[r2SCAN+D3(BJ)] Ti2MgC [No. 166], (11-20) surface plane, 6.1 Å thick film (remark: doubtful: it includes the strain energy of another functional's geometry): γ_surf = 2.50 J m⁻²
[r2SCAN meta-GGA] PdPtZrMg [No. 216], (110) surface plane, 6.9 Å thick film: γ_surf = 1.42 J m⁻²
[GGA-PBEsol] Ga2ZnY3 [No. 123], (110) surface plane, 7.4 Å thick film (remark: doubtful: the cell's symmetry or starting geometry may have kept it from a lower structure): γ_surf = 1.20 J m⁻²
[DFT-LDA] Al2Nb3C [No. 213], (001) surface plane, 5.3 Å thick film (remark: doubtful: it includes the strain energy of another functional's geometry): γ_surf = 2.88 J m⁻²
[HSE06 hybrid DFT] Al2Mo3W3 [No. 155], (10-10) surface plane, 4.0 Å thick film (remark: doubtful: it includes the strain energy of another functional's geometry): γ_surf = 2.95 J m⁻²
[HSE06 hybrid DFT] VNi2Ge [P21/m], (010) surface, 5.7 Å film (remark: doubtful: it includes the strain energy of another functional's geometry): γ_surf = 1.90 J m⁻²
[PET-OMat-S (machine-learned potential)] Cu3Ag [No. 166], (11-20) surface plane, 4.0 Å thick film: γ_surf = 1.31 J m⁻²
[HSE12s] IrCaP [No. 198], (001) surface plane, 6.1 Å thick film (remark: doubtful: it includes the strain energy of another functional's geometry): γ_surf = 1.46 J m⁻²
[HSE06 hybrid DFT] PdCo4 [No. 166], (10-11) surface plane, 8.8 Å thick film (remark: doubtful: it includes the strain energy of another functional's geometry): γ_surf = 1.49 J m⁻²
[GGA-PBEsol] Sn2ZnBeAs4 [No. 121], (100) surface plane, 11.5 Å thick film: γ_surf = 0.89 J m⁻²
[PET-MAD-S 1.6 (machine-learned potential)] Au8AgIn2 [Immm], (001) surface, 11.8 Å film: γ_surf = 0.90 J m⁻²
[HSE06 hybrid DFT] In3AuZr4 [No. 123], (110) surface plane, 4.4 Å thick film (remark: doubtful: it includes the strain energy of another functional's geometry): γ_surf = 1.45 J m⁻²
[r2SCAN meta-GGA] Zn5AuNi6 [No. 10], (001) surface plane, 12.5 Å thick film (remark: doubtful: the cells may differ in a second way, such as a distortion that only some of them made, so their differences needn't come from the stated change): γ_surf = 1.72 J m⁻²
[r2SCAN+SOC] Pt5Ge [No. 12], (110) surface plane, 13.4 Å thick film (remark: doubtful: it includes the strain energy of another functional's geometry): γ_surf = 1.53 J m⁻²
[r2SCAN+SOC] Ag, (311) surface plane, 15.9 Å thick film (remark: doubtful: it includes the strain energy of another functional's geometry): γ_surf = 1.09 J m⁻² [measured: Ag (Fm-3m): mean surface energy = 1.14 J/m² (crystal-vapor)]
[SevenNet-0 (machine-learned potential)] PdTeI [No. 131], (001) surface plane, 11.2 Å thick film: γ_surf = 0.03 J m⁻²
[HSE12s] RhPdBi4 [P4/mmm], (101) surface, 11.6 Å film (remark: doubtful: it includes the strain energy of another functional's geometry): γ_surf = 0.57 J m⁻²
[GGA-PBEsol] Al3PtY3Si2 [No. 189], (10-10) surface plane, 11.8 Å thick film: γ_surf = 1.34 J m⁻²
[r2SCAN+SOC] Cu2GeS3 [Imm2], (100) surface, 5.6 Å film (remark: doubtful: it includes the strain energy of another functional's geometry): γ_surf = 0.46 J m⁻²
[PET-MAD-S 1.6 (machine-learned potential)] Pt8Ge [No. 139], (110) surface plane, 11.7 Å thick film: γ_surf = 1.97 J m⁻²
[r2SCAN meta-GGA] IrTa [No. 141], (001) surface plane, 10.4 Å thick film: γ_surf = 2.89 J m⁻²
[GGA-PBEsol] PtIrTi [No. 194], (10-10) surface plane, 11.3 Å thick film: γ_surf = 2.24 J m⁻²
[HSE12s] Sn2Au3Pd2 [No. 12], (010) surface plane, 5.2 Å thick film (remark: doubtful: it includes the strain energy of another functional's geometry): γ_surf = 0.95 J m⁻²
[PET-MAD-S 1.6 (machine-learned potential)] CuIrB [No. 43], (100) surface plane, 8.6 Å thick film: γ_surf = 2.20 J m⁻²
[PET-MAD-S 1.6 (machine-learned potential)] Ti2Sc2Ge2N [No. 139], (100) surface plane, 6.0 Å thick film: γ_surf = 1.81 J m⁻²
[rev-vdW-DF2] Ta2Ni2GeSi [Pmc21], (110) surface, 9.8 Å film (remark: doubtful: it includes the strain energy of another functional's geometry): γ_surf = 2.74 J m⁻²
[SevenNet-0 (machine-learned potential)] RuSrP [No. 129], (100) surface plane, 10.0 Å thick film: γ_surf = 0.81 J m⁻²
[CHGNet 0.3.0 (machine-learned potential)] CuNa2F4 [No. 14], (010) surface plane, 9.2 Å thick film: γ_surf = 0.38 J m⁻²
[GGA-PBEsol] PdNbTi2 [No. 123], (110) surface plane, 11.2 Å thick film: γ_surf = 2.20 J m⁻²
[r2SCAN meta-GGA] In3Pt2La3 [No. 189], (10-10) surface plane, 13.5 Å thick film: γ_surf = 1.14 J m⁻²
[MS-B86bl] Ag5MgSr [No. 119], (100) surface plane, 3.6 Å thick film (remark: doubtful: it includes the strain energy of another functional's geometry): γ_surf = 0.84 J m⁻²
[HSEsol] CoFe3Mn [No. 44], (010) surface plane, 5.2 Å thick film (remark: doubtful: it includes the strain energy of another functional's geometry): γ_surf = 1.20 J m⁻²